First-principles data

Task: estimate the hybrid DFT (HSE06) result for a hexagonal InHf<sub>4</sub>C<sub>2</sub>Sb(11-20) slab (P-6m2) (6.7 Å thick).
Answer: DOS near E<sub>F</sub> (about ±0.2 eV) 0.350 states/eV per atom

Q: What does DFT (r2SCAN) give for a hexagonal CuYSi(11-20) slab (P6<sub>3</sub>/mmc) (6.1 Å thick)?
A: The vacuum work function is 4.14 eV.

Task: estimate the hybrid DFT (HSE06) result for a monoclinic Bi<sub>2</sub>ZnO<sub>4</sub>(0 1 0) slab (C2/m) (3.4 Å thick).
Answer: EA 3.18 eV

Task: estimate the DFT (PBEsol) result for trigonal Al<sub>3</sub>AuCa<sub>3</sub>Ge<sub>2</sub> (P31m).
Answer: DOS near E<sub>F</sub> (about ±0.4 eV) 0.220 states/eV per atom

Q: What does DFT (r2SCAN) give for the (0001) surface of α-Ga2O3 (R-3c) (6.7 Å film)?
A: The mean nearest-neighbour (NN) spacing is 1.865 Å, the vertical distance between the film's topmost and bottommost nuclei is 4.553 Å and the closest atom–atom distance is 1.779 Å.

Q: What does hybrid DFT (HSE06) give for a cubic RhMoTaTi(1 1 0) slab (F-43m) (6.6 Å thick)?
A: The theoretical energy gap is 0.00 eV.

Q: What does DFT (PBEsol) give for tetragonal ZnCrZr<sub>2</sub> (P4/mmm)?
A: The V/N is 17.1 Å³ per atom.

Task: estimate the PET-OMat-S (machine-learned potential) result for the neutral point defect Va<sub>Co</sub> (next to 4 Co, 6 Cu and 2 Ni) in orthorhombic Cu<sub>4</sub>NiCo<sub>3</sub> (Amm2) (32-atom supercell, referenced to the pure elements).
Answer: formation energy E<sub>f</sub> 1.21 eV

Q: What does PET-OMat-S (machine-learned potential) give for a tetragonal IrMgGe(1 0 0) slab (P4/nmm) (6.1 Å thick)?
A: The surface energy γ is 1.24 J/m2.

Task: estimate the DFT (r2SCAN) result for the neutral point defect Va<sub>Ge</sub> in rhombohedral La<sub>8</sub>Ge<sub>3</sub>AsTe<sub>4</sub> (R-3m) (supercell size: 32 atoms).
Answer: average outward relaxation of the first-neighbor shell around the defect 0.065 Å and largest host-atom relaxation distance 0.077 Å

Q: What does DFT (PBEsol) give for a neutral Al vacancy (10-fold site) in CaNi4Al8 (C2/m) (26-atom cell)?
A: The DOS near E<sub>F</sub> (about ±0.4 eV) is 0.436 states/eV per atom.

Q: What does vdW-DF-cx give for the point defect Se<sub>As</sub> in tetragonal Al<sub>3</sub>N<sub>2</sub>As (I-4m2) (ε<sub>biaxial</sub> = -0.75%, strain plane (001) in the ordered-cell basis, Se doping level 11.1%)?
A: The DOS near E<sub>F</sub> (about ±0.4 eV) is 0.135 states/eV per atom.